Calculated properties

Calculations on substitutional silicon on the gallium site neighboring interstitial hydrogen (Si_Ga–H_i) in CuAu-type In0.5Ga0.5As (compositionally ordered alloy) with HSE06 hybrid DFT yield an Eb for (Si_Ga-H_i)^{0} formed from Si_Ga^{+1} + H_i^{+1} + 2 e⁻ (positive = bound) of 0.50 eV.
Calculations on SrMg3Si3(110) in Cmcm (outermost layer Sr, subsurface Mg) with r2SCAN meta-GGA yield a surface energy γ of 0.97 J/m^2.
With r2SCAN meta-GGA, we obtain for the (001) surface of FeB in Cmcm (ending in FeB over FeB) a workfunction of 4.83 eV. In the lab, FeB (Pnma) shows a work function of 3.6 eV.
With r²SCAN with HSE06 band edges, we obtain for substitutional indium on the silicon site (In_Si) in beta-silicon nitride (remark: further charges may be stable) a (0/−1) defect level above the top of the valence band of 1.05 eV and a (0/−1) defect level below the bottom of the conduction band of 4.72 eV.
Calculations on TiSn4O10(112) in P-1 (outermost layer 5 O, subsurface Ti2Sn8O10) with r2SCAN meta-GGA yield a surface energy γ of 1.14 J/m^2.
Calculations on substitutional fluorine on the oxygen site (F_O) in rubidium tungstate (Rb2WO4) in C2/m (4i Wyckoff site with reduced coordinates (0.41, 0, 0.65)) with r²SCAN with HSE06 band edges yield a spectral width of the emission at T = 300 K (h⁺ capture, initial q = 0) of 0.77 eV.
With r²SCAN with HSE06 band edges, we obtain for a vacant iridium site (Va_Ir) in ullmannite-type IrSbSe in P213 (optimal growth conditions for forming the defect) (remark: further charges may be stable) a formation energy at the VBM for charge state +1 of 1.72 eV, a formation energy at the VBM for charge state 0 of 2.37 eV, a formation energy at the VBM for charge state -1 of 3.31 eV, a formation energy at the VBM for charge state -2 of 4.39 eV and a formation energy at the VBM for charge state -3 of 5.74 eV.
With HSE06 hybrid DFT, we obtain for the (01-12) surface of V2Fe3Ge2 in R3m (ending in half a plane of Fe over 2 Ge, from the bulk band edges) an EA of 3.94 eV.